First-principles data

Formula; Symmetry; Method; Result
RbPtH₂Cl₈; P1̄; r²SCAN+rVV10 shifted to the HSE06 gap; "refractive index at 589 nm (at 18° from b) 1.41; refractive index at 589 nm (at 21° from c) 1.99; refractive index at 589 nm (at 12° from a) 2.59"
barium zinc silicide (BaZnSi); P6₃/mmc; DFT-r2SCAN; "field gradient Vzz (Zn) 11.7 ×10²¹ V/m²; field gradient's asymmetry (Zn) 0.00; quadrupole coupling size (Zn) 34.5 MHz; highest NQR line (Zn) 10.3 MHz; field gradient Vzz (Si) -0.83 ×10²¹ V/m²; field gradient's asymmetry (Si) 0.00"
Ac2FeSbO7; Imma; r²SCAN+U; calculated band gap 2.4 eV
NiPt intermetallic; P4/nmm; DFT-r2SCAN; "states at the Fermi level per eV per atom of its element (Ni 3d) 0.87; states at the Fermi level per eV per atom of its element (Pt 5d) 0.63"